DFT results

Q: What does TASK give for indium interstitial near the heterointerface of an amorphous HfO₂ film on amorphous In₃GaZn₂O₈ (1.0 Å into the amorphous HfO2 from interface 1, bonded to 4 O at charge +3, bonded to 1 In + 3 O at charge +1) (remark: one site in one model; shallow levels aren't counted; includes a wider rearrangement of the stack)?
A: The equilibrium trap charge state with EF at Ev of a-In₃GaZn₂O₈ is 3 e and the q(EF = E_CBM), a-In₃GaZn₂O₈ is 1 e.